Computed values

GGA-PBEsol gives wurtzite GaN with Lu on 33.3% of the cation sites ((0001) film at -2% biaxial strain, one quasi-random Ga32Lu16N48 cell) (remark: not checked against measurements) a longitudinal sound speed along c at open circuit of 5.79 km/s.
ωB97M-V//ωB97X-D3(BJ) predicts that the gas-phase dissociation MoCl4(OiPr) → MoCl3(OiPr) + Cl (remark: not checked against measurements) has a bond dissociation energy at 0 K of 2.29 eV.
harmonic transition-state theory on r²SCAN+rVV10//rev-vdW-DF2 gives the reaction Ni(CO)4* → Ni(CO)3* + CO* on Al/Ni-terminated NiAl(110) precovered with 4.3 CO per nm² (0.94 nm² cell) (remark: the same calculation in rev-vdW-DF2 missed its lab check on clean surfaces' barriers; any barrier to entering the layer is left out; may be too fast, as any rise to the separated fragments isn't counted) a log10 of the reaction probability per collision from the gas (300 °C, if the layer doesn't block it) of -0.5.
harmonic transition-state theory on RPBE//rev-vdW-DF2 gives the dissociation of adsorbed BF2 into adsorbed BF and F on B-precovered Mo(321) (23.4 B atoms per nm²) (1.11 nm² cell) (remark: the surface itself rearranges; the layer rearranges into a lower form than its reference; the layer has a lower arrangement that the search missed; the barrier may be too high, as the path starts above the reactants' lowest state) a log10 of the backward rate constant in s⁻¹ (300 °C, per site at unit coverages) of 7.0.
GGA-PBEsol gives pseudomorphic Nb/TiN(100) with a clean substrate surface (remark: the same calculation in r2SCAN+rVV10 missed its lab check on wetting; the program warned about an electronic state) a binding energy per atom of the first monolayer against free atoms (positive if bound) of 6.98 eV.
PBEsol + Landauer transport predicts that the CsCl-type NiAl(110) / Al-terminated θ-CuAl2(110) junction (listed from the bottom up, matched at 7:4 surface cells, strained by up to 2.6%, close-packed rows parallel) (remark: the same calculation in r2SCAN missed its lab check on sharp joins of pure metals; an idealized interface; may not be converged; a lower structure may exist) has a specific resistance of 0.926 fΩ m², a mean electron reflection probability (incident from the lower NiAl) of 50.9 %, a mean electron reflection probability (incident from the upper CuAl2) of 42.9 % and a Landauer conductance per area of 0.5064 ×10¹⁵ S/m².
r²SCAN+rVV10 gives the etch step (*Ge)GeHCl2 + HF(g) → *GeH + GeHCl2F(g) (HF breaking the last Ge-Ge back bond) on Ge(111) surface with each topmost Ge atom bonded to one H atom (1.25 nm² cell) a zero-point correction to the activation barrier (from the adsorbed state) of -0.13 eV, a zero-point correction to the transition-state energy (relative to the separated reactants) of -0.08 eV, a zero-point correction to the adsorption energy before reaction of 0.05 eV and a zero-point correction to the reaction energy (from the separated reactants to the separated products) of 0.00 eV.
TASK on r²SCAN+rVV10 geometries gives 2H-MoTe2 (P63/mmc) with Nb on 12.5% of the Mo sites (1.6×10²¹ cm⁻³) (bulk layered crystal, periodic array of neutral dopants, at the undoped r2SCAN+rVV10 lattice, no spin-orbit coupling) (remark: not checked against measurements) a shift of the valence band edge on doping (aligned at the host's cores) of 0.149 eV, a spectral weight kept by the valence band edge of 94 %, a share of the valence band edge on Nb of 9.2 %, a spin splitting of the valence band edge (minority minus majority) of 0.018 eV, a shift of the conduction band edge on doping (aligned at the host's cores) of 0.077 eV and a spectral weight kept by the conduction band edge of 93 %.
CCSD(T)//ωB97X-D3(BJ) predicts that gaseous TeCl(OiPr) (name: chloro(isopropoxo)tellurium) (remark: not checked against measurements; the ion is at best metastable) has an adiabatic ionization energy of 8.15 eV.
PBE0-D3(BJ)//ωB97X-D3(BJ) gives the gas-phase ion-pair formation e⁻ + Zn(OH)(iPr-amd) → Zn(iPr-amd)⁺ + OH⁻ + e⁻ (iPr-amd: N,N'-diisopropylacetamidinato) (remark: not checked against measurements) a thermochemical threshold energy at 0 K of 8.92 eV.
r²SCAN+rVV10//rev-vdW-DF2 gives the bond scission of adsorbed NH2 that gives NH* and H* on iridium (211) (remark: the same calculation in rev-vdW-DF2 missed its lab check) an activation barrier from the adsorbed reactant of 1.41 eV.
ωB97M-V//ωB97X-D3(BJ) predicts that the reactant complex of the gas-phase ligand exchange Al(CH3CH(CH3)O)(CH3)2 + SiH3N(CH3)2 → Al(CH3CH(CH3)O)(N(CH3)2)(CH3) + SiH3CH3 (singlet) (remark: not checked against measurements) has an enthalpy at 298 K relative to the separated reactants of -109.0 kJ/mol.
binary-encounter-Bethe (BEB) theory on Hartree-Fock orbitals with an ωB97M-V threshold predicts that gaseous NbF5(PH3) (name: pentafluoro(phosphine)niobium) (remark: not checked against measurements; Hartree-Fock's electronic state may differ from DFT's) has an electron-impact ionization rate coefficient (Maxwellian electrons, kT = 2 eV) of 5.1e-17 m³/s, an electron-impact ionization rate coefficient (Maxwellian electrons, kT = 3 eV) of 6.5e-16 m³/s, an electron-impact ionization rate coefficient (Maxwellian electrons, kT = 5 eV) of 6.6e-15 m³/s and an electron-impact ionization rate coefficient (Maxwellian electrons, kT = 10 eV) of 5e-14 m³/s.
HSE06 on r²SCAN geometries gives an O atom (bonded to 2 In, 1 Ga and 1 Zn; 3.46 Å from the defect) at an O vacancy holding one H (charge +1; as H on metal; the missing O was bonded to 3 In and 1 Zn; nearest metals In at 1.9 Å, In at 2.2 Å, In at 2.3 Å, Ga at 3.5 Å and Zn at 3.5 Å) in amorphous In-Ga-Zn oxide (In:Ga:Zn = 2:1:1) (remark: such values missed their lab check; a learned potential made the glass; includes a lasting rearrangement of the glass) a quadrupole coupling C_Q of ¹⁷O of 1.56 MHz.
CCSD(T)//ωB97X-D3(BJ) predicts that the gas-phase dissociative ionization e⁻ + NbF2Cl → NbF2 + Cl⁺ + 2 e⁻ (remark: not checked against measurements) has a thermochemical threshold energy at 0 K of 17.23 eV.
harmonic transition-state theory on r²SCAN+rVV10//rev-vdW-DF2 predicts that the reaction TiCpCl* → TiCl* + (Cp)* on Si-terminated C49-TiSi2(021) (axes a < c < b) (remark: the same calculation in rev-vdW-DF2 missed its lab check on barriers; the barrier may be far too high, as the path may not begin at the reactant's lowest pose; DFT didn't follow the whole path) has a log10 of the backward rate constant in s⁻¹ (300 °C, per site at unit coverages) of 9.9.